Simulation summary

With r²SCAN, we obtain for Al12MgY4 in Im-3m, No. 229 an ε′(633 nm) of -6.6 and an imaginary dielectric function ε_2(633 nm) of 29.

Calculations on Pt7CaBa2B2 in R-3m, No. 166 with r²SCAN yield an ε′(633 nm) of -4.5 and an imaginary dielectric function ε_2(633 nm) of 16.

Calculations on GaCoGe in F-43m, No. 216 with r²SCAN yield an ε′(633 nm) of -2.6 and an imaginary dielectric function ε_2(633 nm) of 13.

Calculations on GaZn2Pt2 in P-3m1, No. 164 with r²SCAN yield an ε′(633 nm) of -6.2 and an imaginary dielectric function ε_2(633 nm) of 6.8.

With r²SCAN, we obtain for CaPd2Ga3 in P6/mmm an ε′(633 nm) of -8.2 and an imaginary dielectric function ε_2(633 nm) of 9.4.

Calculations on AuRhLa2 in R-3m, No. 166 with r²SCAN yield an ε′(633 nm) of -9.6 and an imaginary dielectric function ε_2(633 nm) of 21.

With r²SCAN, we obtain for Ga4Ni in Im-3m, No. 229 an ε′(633 nm) of -15 and an imaginary dielectric function ε_2(633 nm) of 20.

With r²SCAN+rVV10, we obtain for GaMnSrP in P4/nmm, No. 129 an ε′(633 nm) of -3.2 and an imaginary dielectric function ε_2(633 nm) of 6.6.

Calculations on AlIrY in Pbcm, No. 57 with r²SCAN yield an ε′(633 nm) of 3.0 and an imaginary dielectric function ε_2(633 nm) of 21.

With r²SCAN, we obtain for VNb2C2 in C2/m, No. 12 an ε′(633 nm) of 3.5 and an imaginary dielectric function ε_2(633 nm) of 20.

With r²SCAN, we obtain for CuPd6Se2 in Fmmm, No. 69 an ε′(633 nm) of -5.5 and an imaginary dielectric function ε_2(633 nm) of 20.

With r²SCAN, we obtain for BiPt7 in Fm-3m, No. 225 an ε′(633 nm) of -4.8 and an imaginary dielectric function ε_2(633 nm) of 22.

With r²SCAN, we obtain for Ga4Ir3Rh in P4/mmm, No. 123 an ε′(633 nm) of 3.3 and an imaginary dielectric function ε_2(633 nm) of 17.

Calculations on La2Pd4PtGe3 in P-4m2 with r²SCAN yield an ε′(633 nm) of -3.2 and an imaginary dielectric function ε_2(633 nm) of 15.

With r²SCAN, we obtain for Pd2Ge3 in Pnma, No. 62 an ε′(633 nm) of 0.53 and an imaginary dielectric function ε_2(633 nm) of 28.

Calculations on In8Ga6Sn in R-3 with r²SCAN yield an ε′(633 nm) of -40 and an imaginary dielectric function ε_2(633 nm) of 25.

With r²SCAN, we obtain for Al7Au3Sc in R-3c, No. 167 an ε′(633 nm) of 5.2 and an imaginary dielectric function ε_2(633 nm) of 28.

With r²SCAN, we obtain for Zn7CuY2 in P-4m2, No. 115 an ε′(633 nm) of -11 and an imaginary dielectric function ε_2(633 nm) of 6.9.

Calculations on AgPd9Zr2 in P4/mmm, No. 123 with r²SCAN yield an ε′(633 nm) of 20 and an imaginary dielectric function ε_2(633 nm) of 38.

Calculations on Mg13Ba in Fm-3c, No. 226 with r²SCAN yield an ε′(633 nm) of -25 and an imaginary dielectric function ε_2(633 nm) of 16.

Calculations on PtRhCo in I4mm, No. 107 with r²SCAN yield an ε′(633 nm) of -22 and an imaginary dielectric function ε_2(633 nm) of 26.

With r²SCAN, we obtain for CeCo2Ge2 in I4/mmm an ε′(633 nm) of 0.10 and an imaginary dielectric function ε_2(633 nm) of 14.

With r²SCAN, we obtain for PtPd3Ca2Ge4 in P-4m2, No. 115 an ε′(633 nm) of -11 and an imaginary dielectric function ε_2(633 nm) of 11.

With r²SCAN, we obtain for IrCo2 in Immm, No. 71 an ε′(633 nm) of -8.3 and an imaginary dielectric function ε_2(633 nm) of 28.